DFT results

Within rSCAN, TiCrAlC (P-3m1) (remark: doubtful: it includes the strain energy of another functional's geometry) is found to have a ΔE_f of -0.44 eV per atom.